First-principles data

cubic Fe-Zn compound Fe3Zn (space group Fm-3m); r²SCAN; largest site-resolved magnetic moment: 2.89 μB; saturation magnetization: 1.90 T; magnitude of the spin polarisation of the Fermi-level density of states: 18 %; energy advantage of parallel spin alignment over the best alternative arrangement: 124 meV per magnetic atom
orthorhombic yttrium chromium germanide (Y6CrGe) (space group Pmc21); r²SCAN; calculated band gap: 0.00 eV
rhombohedral magnesium rhodium antimonide (Mg3Rh2Sb4) (space group R-3m); r2SCAN+rVV10; enthalpy of formation: -0.41 eV atom⁻¹
SrCrCoPdP3 (space group Pnma); r²SCAN; atomic volume: 16.6 Å³ per atom